- 4H-SiC, fluorine-for-carbon substitution neighboring a vacant carbon site (F_C–Va_C), 4H polytype, charge 0, spin 1/2, on the quasi-cubic site of C and the quasi-cubic site of C, about C1 symmetry, nucleus: C with 4 Si at 1.86 to 1.89 Å, 4.57 Å from the atom with the most spin: PBEsol on HSE06 geometries carbon-13 contact hyperfine coupling 28.4 MHz, b(¹³C) (where A∥ = a + 2b) 0.71 MHz, Voronoi spin population of the atom 0.012 electrons